First-principles data

formula; case; theory; remark; magnitude of the difference between its faces' vacuum levels [eV]; change in ionisation energy from the bare film (from the bulk band edge, mean of both faces) [eV]
T-phase (P42/nmc) ZrO2 (110) film with 6 layers of metal ions and vacuum on both sides; top and bottom surfaces each with 1 O swapped for as many NH per 26 Å², Miller indices of the 3.6 × 3.6 × 5.2 Å cell; r2SCAN+rVV10; "not checked against measurements; it may have no barrier to the lower form; sensitive to the arrangement of H; only metastable"; 0.01; -0.96
free-standing (-111) slab of monoclinic (P21/c) HfO2 with 3 cation layers; 4 H2O adsorbed on each surface per 44 Å² cell; r2SCAN+rVV10; "not checked against measurements; some molecules are loosely bound and turn easily; sensitive to the arrangement of H"; 0.03; -1.81